Simulation summary

compound, case, method, remark, smallest bonded Ga–O distance [Å], longest Ga–O bond length [Å]
bare β-Ga2O3 (010) surface, "surface Ga atom (bonded to 4 O; 0.7 Å below the adsorbate-free surface's top heavy atom) beside reacted H2 (split into H (on Ga) and H (on O)), θ = 0.73 nm⁻²", r²SCAN+rVV10, "the surface is metastable, as it has a lower form; other products may be lower", 1.79, 2.12